First-principles data

Compound, Symmetry, System, Method, Remark, Result
gaseous SiH(OEt)3, -, name: triethoxysilane, G0W0@ωB97X-D3(BJ)//ωB97X-D3(BJ), not checked against measurements, "vertical ionization energy from occupied level 16 (counted from the HOMO, degenerate levels as one) 20.5 eV; vertical ionization energy from occupied level 17 (counted from the HOMO, degenerate levels as one) 20.9 eV; vertical ionization energy from occupied level 18 (counted from the HOMO, degenerate levels as one) 24.2 eV; vertical ionization energy from occupied level 19 (counted from the HOMO, degenerate levels as one) 30.9 eV; vertical ionization energy from occupied level 20 (counted from the HOMO, degenerate levels as one) 31.7 eV"
"NH₂/NH-terminated amorphous Si₃N₄ (4.3 NH₂/nm², 4.3 NH/nm²)", -, "band of the symmetric N-H stretch of hydrogen-bonded NH2 bonded to Si (one mode per cell) at the reacting site after the step N-H* + Hf(NMe2)4 → N-Hf(NMe2)3* + HNMe2, in-plane cell area of 1.2 nm²", rev-vdW-DF2, "such values missed their lab check in r2SCAN+rVV10; one small patch, and a learned potential made the glass; the product may have lower forms", ω_harm 3410 cm⁻¹
monoclinic ZrO₂, P2₁/c, "yttrium–germanium defect pair (Y_Zr–Ge_Zr), charge 0, spin 1/2, about C1 symmetry, nucleus: O with 3 Zr at 2.05 to 2.17 Å, 2.74 Å from the atom with the most spin", HSE06, "a lower, rearranged state exists", ¹⁷O principal hyperfine coupling constant (smallest in magnitude) 0.31 MHz; ¹⁷O principal hyperfine coupling constant (middle by magnitude) 0.36 MHz; largest-magnitude principal value of the ¹⁷O hyperfine tensor -8.96 MHz; core correction A_1c to the ¹⁷O Fermi-contact hyperfine coupling 2.43 MHz
amorphous In-Ga mixed oxide with a molar In-to-Ga ratio of 1:5, -, "Ga atom (bonded to 5 O; 3.91 Å from the defect) at an O vacancy with one H 2.8 Å away (charge -1; as H on metal; the missing O was bonded to 3 Ga; the metals nearest to the vacant site are Ga at 1.5 Å, Ga at 1.7 Å, Ga at 2.2 Å, Ga at 3.2 Å and Ga at 3.3 Å)", LAK on r2SCAN geometries, "such values missed their lab check; a learned potential made the glass; metals trap two of the electrons, and in HSE06 such forms are almost never as stable as charge +1", NQCC C_Q for Ga-71 8.9 MHz
HF₂⁻-mediated Hf–O bond cleavage in the HfF₃-OSi(OH)₃ cluster model of hafnium silicate in aqueous solution, -, "3 extra explicit H2O, [etchant] = 1 M, incoming ligand coordinates to the metal first", LC-ωPBE-D3(BJ)/SMD//B3LYP-D4, "this method missed its lab check; in ωB97M-V/SMD it lies below a neighboring minimum, so is no barrier from that side; includes the metal's uptake of water; the metal may hold too few waters; forms with a further bridge, which can be much lower, were left out", free energy of the third activated complex (H transfer) relative to the sum of the individual reactant free energies at 25 °C -133.1 kJ mol⁻¹
bare (110) facet of GaP, -, "etch step *Ga + *PH2 + HCl(g) → *Ga-Cl + PH3(g) (HCl turning PH2 into PH3; once the site has reacted with 2 HCl), surface area of 1.25 nm² per cell", RPBE//r2SCAN+rVV10, not checked against measurements; a better way to the gas may need less; a lower path may exist; the saddle may be that of another motion, largest cumulative energy rise from any state to a later one on the reaction and desorption pathway 0.84 eV
reaction Mo((CH3)3CN)2Cl2* + Zn* → Mo((CH3)3CN)2Cl* + ZnCl* on Mo(110) precovered with 14.3 Zn per nm², -, in-plane cell area 1.75 nm², optB88-vdW//rev-vdW-DF2, the same calculation in rev-vdW-DF2 missed its lab check on clean surfaces' barriers; the clean surface was searched harder than the layer, "ΔE_a,app (covered − clean), with gas-phase reference states 4.01 eV"
reaction [Sn(NH₂OH)(H₂O)₄]²⁺ ⇌ [Sn(NH₂OH)(OH)(H₂O)₂]⁺ + H₂O + H⁺ in aqueous solution, -, "ligand, in any protonation state: hydroxylamine", ωB97M-V/SMD//B3LYP-D4 with no outer waters and a literature proton hydration energy, this method missed its lab check; the method's mean absolute error on like measurements is 4.1 log units, −log K_a at 25 °C -2.0; standard reaction Gibbs energy at 25 °C -11.4 kJ mol⁻¹
isolated Zn adatom on Au(111), -, -, PBEsol, the same calculation in r2SCAN+rVV10 missed its lab check on barriers, E_a for hopping along the fast-diffusion direction 0.107 eV; activation energy for adatom exchange with a surface atom 0.720 eV
zinc-blende SiGe, F-43m, "Ir on Si's site, an ordered alloy, net spin 1 μB at charge 0 and 0 μB at charge -1", HSE06, "the same atoms are lower as another defect; the spin is unsure; such barriers missed their lab check, and real ones can be far lower", "non-radiative electron-capture barrier by Marcus theory, starting from charge state 0 0.01 eV; Marcus hole-capture barrier, q = -1 0.55 eV"
amorphous Ti60Si15N25, -, melt-quenched, LDA on PBEsol geometries, a learned potential made the glass, g(E_F) 0.67 states/(eV atom)
Al2O3 on Si(001), -, O atom (bonded to 3 Al at 1.80 to 1.90 Å; 1.4 Å from the defect's centre; 4.7 Å into the amorphous Al2O3 from the interface) at an O vacancy (charge +2; 4.3 Å into the amorphous Al2O3 from the interface) in a stack, PBEsol ΔSCF on HSE06 geometries, atoms' shifts narrowly missed their lab check; one small model of the interface; includes a wider rearrangement of the stack; an unsure alignment, ΔBE(O 1s) vs. the interior mean of defect-free amorphous Al₂O₃ 0.39 eV; O 1s initial-state shift with respect to the average binding energy in the interior of the amorphous Al₂O₃ without the defect 0.54 eV; core-hole screening part of the oxygen 1s XPS peak shift from the mean position inside the defect-free amorphous Al₂O₃ layer -0.15 eV
amorphous Ga-Zn oxide (Ga:Zn = 1:5), -, "O atom (bonded to 1 Ga and 2 Zn at 1.81 to 1.99 Å), defect-free, quenched sample 7", HSE06 on r2SCAN geometries, such values missed their lab check; a learned potential made the glass, nuclear quadrupole coupling constant C_Q of ¹⁷O 3.98 MHz
Mn on the Si site at the Si-terminated CoSi₂(111)/Si-terminated 3C-SiC(111) coincidence interface, -, "substituting for Si 2.3 Å from the interface plane, one solute atom per 1.10 nm², matched at 9:13 surface cells, rotated by 13.9°, SiC strained by 1.5% and 1.5%", r2SCAN, "not checked against measurements; an idealized interface, with no sites tried inside the SiC", "solute binding energy relative to a substitutional site in bulk CoSi₂, negative if bound -0.52 eV"
TaAs, I41md, "free-standing 1.17 nm thick (001) film, 8 atomic layers, unlike faces with the top one Ta-terminated, with 8.4 F atoms/nm² adsorbed in an ordered layer on the top face", PBEsol on rescaled r2SCAN geometries, not checked against measurements, "adsorption energy per F atom relative to ½ F₂ (negative = bound, no ZPE) -4.89 eV"
the gas-phase ligand exchange Hf(N(CH3)2)4 + Si2H6 → HfH(N(CH3)2)3 + CH3N(CH3)SiH2SiH3, -, -, transition-state theory with Eckart tunneling on ωB97M-V//ωB97X-D3(BJ), not checked against measurements, "log10 rate constant (cm3 molecule-1 s-1, 100 °C, high-P limit) -18.9; log10 rate constant (cm3 molecule-1 s-1, 200 °C, high-P limit) -18.3; log10 rate constant (cm3 molecule-1 s-1, 300 °C, high-P limit) -17.8; log10 rate constant (cm3 molecule-1 s-1, 400 °C, high-P limit) -17.4"
wurtzite GaN, -, "magnesium–calcium defect pair (Mg_Ga–Ca_Ga), charge -1, spin 1/2, about Cs symmetry, nucleus: Ga with 4 N at 1.93 to 1.95 Å, 4.65 Å from the atom with the most spin, mean of 2 alike", HSE06, the isotropic part lacks core polarization, gallium-69 hyperfine parameter along the principal axis of weakest coupling -2.54 MHz; ⁶⁹Ga A-tensor eigenvalue of intermediate magnitude -2.68 MHz; ⁶⁹Ga principal hyperfine coupling constant (largest in magnitude) 4.91 MHz
cubic Sc₂O₃, Ia3̄, "zirconium substitutional on scandium, charge -1, on the Sc site with 6 O at 2.08 to 2.16 Å, atom: Zr with 6 O at 2.07 to 2.35 Å, part of the defect", HSE06 ΔSCF on r2SCAN geometries, "such values missed their lab check, which had only other elements", Zr 3d BE shift referenced to the zirconium-on-scandium defect with charge +1 -2.23 eV
zinc-blende InSb, -, palladium substitutional on indium, r2SCAN+rVV10 with HSE06 band edges, a further charge may be stable; this method missed its lab check, sole stable charge state 0.00 e
Zr atom occupying an Hf site in amorphous Hf₄₁Si₁₁N₄₈, -, mean of the per-site values, PBEsol on r2SCAN geometries, not checked against measurements; a learned potential made the glass, site-substitution energy against elemental bulk Zr and Hf -0.07 eV
a-In–Ga–Zn–O with cation ratio In:Ga:Zn = 1:1:2, -, "O atom (bonded to 2 In and 2 Zn; 3.00 Å from the defect) at interstitial H (charge -1; as a hydroxyl; nearest metals Zn at 2.2 Å, In at 2.4 Å, Zn at 2.4 Å, Zn at 2.7 Å and Zn at 3.0 Å)", r2SCAN, "such values missed their lab check; a learned potential made the glass; it may ionize in a larger cell; metals trap two of the electrons, and in HSE06 such forms are almost never as stable as charge +1", nuclear quadrupole coupling constant C_Q of ¹⁷O 2.85 MHz; quadrupolar asymmetry parameter η_Q 0.34
4H-SiC, -, "vacancy–phosphorus defect pair (Vac_C–P_C), hexagonal and quasi-cubic C sites, net spin 1 μB at charge +2 and 0 μB at charge +1, metastable configuration at charge +2", HISS, such values missed their lab check, emission linewidth at 0 K for electron capture by the +2 charge state 0.41 eV; emission linewidth at 0 K for hole capture by the +1 charge state 0.43 eV
α-cristobalite SiO2(101) with 4.9 single silanols per nm², -, "band of the bend of OH bonded to Si (mixed with the Si-O stretch of OH bonded to Si; motion of the slab's own bonds; the higher in wavenumber of 2 such; one mode per cell) at the reacting site before the step O-HfCl3* + glycol → O-HfCl2(OCH2CH2OH)* + HCl (earlier: HfCl4 binds at O-H and loses Cl as HCl), 1.6 nm² cell", r2SCAN+rVV10, such values missed their lab check in r2SCAN+rVV10, ω_harm 972 cm⁻¹
amorphous In-Ga mixed oxide with a molar In-to-Ga ratio of 1:1, -, "O atom (bonded to 1 In and 2 Ga at 1.87 to 2.12 Å), sample 7, generated by quenching, no defect introduced", HSE06 on r2SCAN geometries, such values missed their lab check; a learned potential made the glass, nuclear quadrupole coupling constant C_Q of ¹⁷O 4.17 MHz
the gas-phase protolysis RuF5 + (CH3)3CNH2 → Ru((CH3)3CNH)F4 + HF, -, -, transition-state theory with Eckart tunneling on ωB97M-V//ωB97X-D3(BJ), "this method missed its lab check on rates; in ωB97M-V at 300 °C it's limited by collisions, so only an upper bound; needs a change of spin, so may be far slower; overstated, as the saddle lies below the reactants", "log10(k/k_coll) at 100 °C, quartet path, high-pressure limit 0.0; log10(k/k_coll) at 200 °C, quartet path, high-pressure limit 0.0; log10(k/k_coll) at 300 °C, quartet path, high-pressure limit 0.0; log10(k/k_coll) at 400 °C, quartet path, high-pressure limit 0.0"
gas-phase ligand exchange Ru(Me-amd)2(CO)2 + SiH2I2 → Ru(Me-amd)I(CO)2 + SiH2IN(C(CH3)(NCH3))(CH3), -, "Me-amd: N,N'-dimethylacetamidinate", ωB97M-V//ωB97X-D3(BJ), -, Eckart tunneling coefficient of the highest-lying transition state at 100 °C 1; Eckart tunneling coefficient of the highest-lying transition state at 200 °C 1; Eckart tunneling coefficient of the highest-lying transition state at 300 °C 1; Eckart tunneling coefficient of the highest-lying transition state at 400 °C 1
slab of Pca2_1 Hf₀.₅Zr₀.₅O₂(111) in contact on both sides with the (111) surface of short-circuited platinum electrodes, -, "6 cation planes thick, ordered alloy, fcc Pt strained to fit the film, abrupt single-domain model, polarization counted from cubic fluorite, with 1/2 O added and 1/2 H added for each outermost cation at its top interface, polarized toward the top interface", RPBE on r2SCAN+rVV10 geometries, not checked against measurements; an electrode reconstructed; an electrode reconstructed in the reference capacitor, change in the top electron barrier on going from the stoichiometric to the off-stoichiometric interface 0.33 eV
wurtzite AlN, P63mc, "Ca on Al's site next to Si on Al's site, in its lowest form at each charge", HSE06, the spin is unsure; the pair may not be bound; not checked against measurements, "lowest eigenvalue of the elastic dipole tensor in charge state +2, with the Fermi level at the VBM (positive for lattice expansion) 4.7 eV; middle principal elastic dipole moment at charge +2, Fermi level at VBM (sign convention: positive expands the crystal) 8.5 eV; largest principal elastic dipole component, q = +2, Fermi level referenced to and set at the VBM (positive sign for lattice dilation) 21.2 eV"
"hydroxylated bixbyite In2O3(111), with 3.4 bridging OH per nm²", -, "F atom (bonded to In of the surface; accepting 2 H bonds from O) of reacted HF (split into F (on In) and H (on O)), coverage 0.56 per nm²", r2SCAN+rVV10, other products may be lower, F–In(surf) bond length 2.06 Å; shortest H···acceptor distance among hydrogen bonds accepted from O 1.85 Å; z coordinate relative to the highest non-hydrogen atom of the slab without adsorbate 0.4 Å
a-In–Ga–Zn–O with cation ratio In:Ga:Zn = 2:1:1, -, "O atom (bonded to 3 In and 1 Ga; 3.21 Å from the defect) at an O vacancy (charge 0; the missing O was bonded to 3 In and 1 Zn; nearest metals In at 1.8 Å, Zn at 2.1 Å, In at 2.3 Å, In at 2.3 Å and Ga at 3.3 Å)", LAK on r2SCAN geometries, "such values missed their lab check; a learned potential made the glass; the sign means little, as η is near 1", nuclear quadrupole coupling constant C_Q of ¹⁷O 1.33 MHz
wurtzite Al₀.₆₇Sc₀.₃₃N(0001) capacitor with short-circuited Mo(110) electrodes, -, "8 cation planes thick, ordered alloy with zigzag chains of the rarer cation, bcc Mo strained to fit the film, single domain, with Si in place of all the outermost cations at its top interface, polarized away from the top interface, at the interface that the polarization points toward", r2SCAN+rVV10, not checked against measurements; an interface reacted, N_contacts/A for Sc(film)–Mo(electrode) 18.1 per nm²; d_min(Sc_film–Mo_electrode) 2.78 Å; mean contact distance between the film's scandium and the electrode's molybdenum atoms 3.50 Å
InAs, F4̄3m, fully relaxed (110)[001] shear deformation, r2SCAN, -, G (small strain) 39 GPa